First-principles data

## IrGe4 (space group P3_121, no. 152), germanium-site platinum (site 2 of 3), site fraction 1/24
DFT (r2SCAN) results
density of states within about 0.4 eV of the Fermi level: 0.253 states/eV per atom

## AgGa2AsSe2 (space group I-4m2, no. 119), gallium-site tin, site fraction 1/10
SOGGA results
remark: doubtful: the moment doesn't fit the electron count, so bands are partly filled on this k-mesh
calculated gap between filled and empty levels: 0.000 eV

## CaHF (space group Pmc2_1, no. 26)
SevenNet-l3i5+D3(BJ) (machine-learned potential) results
energy of mixing from CaF2 and CaH2 in the Pnma structure: 19.68 meV/atom

## WC-type MoC, molybdenum-site germanium, site fraction 1/18
rVV10 results
remark: doubtful: it includes the strain energy of another functional's geometry
substitution energy: 5.09 eV

## MgZnSe2 (space group Cmmm, no. 65)
DFT-PBEsol results
formation energy: -0.89 eV/atom

## Ca4Bi2Sb (space group I-42d, no. 122)
DFT (r2SCAN) results
lattice constant a: 9.561 Å
lattice constant c: 9.644 Å

## VMo6 (10-11) (space group R-3m, no. 166), 3.7 Å thick film
r2SCAN+rVV10 results
surface energy: 3.53 J/m2

## YScNi2Zn (space group Imm2, no. 44)
SOGGA results
remark: doubtful: it includes the strain energy of another functional's geometry
formation energy: -0.44 eV/atom

## CaMg4Pd2 (001) (space group P4_2/mnm, no. 136), 6.6 Å thick film
hybrid DFT (HSE06) results
calculated band gap: 0.00 eV

## anti-CdI2-type Ta2C, tantalum-site rhodium, site fraction 1/18
optPBE-vdW results
density of states within about 0.4 eV of the Fermi level: 0.351 states/eV per atom

## BaHf3N4 (space group P63/mmc), C substituting for N (3-fold site), 1 in 24
DFT (r2SCAN) results
density of states within about 0.4 eV of the Fermi level: 0.249 states/eV per atom

## V3Ni (space group Pm-3n), Pb substituting for Ni, 1 in 8
DFT (r2SCAN) results
density of states within about 0.4 eV of the Fermi level: 1.265 states/eV per atom

## HgAsP (space group P3m1, no. 156), phosphorus-site antimony, site fraction 1/9
HSE06+D3(BJ) results
calculated widest gap near the Fermi level: 0.324 eV
calculated gap between filled and empty levels: 0.324 eV

## Ga2AlPAs2 (space group Cm, no. 8)
GW (G₀W₀@r2SCAN) results
calculated widest gap near the Fermi level: 1.871 eV
calculated gap between filled and empty levels: 1.871 eV

## monoclinic Ba2CoSi2O7, oxygen-site fluorine (site 2 of 4), site fraction 1/28
DFT-PBEsol results
net spin moment of the cell: 11 μB
largest spin moment on one atom: 2.397 μB

## In2NbVO8 (space group I-4, no. 82)
hybrid DFT (HSE06) results
calculated band gap: 3.61 eV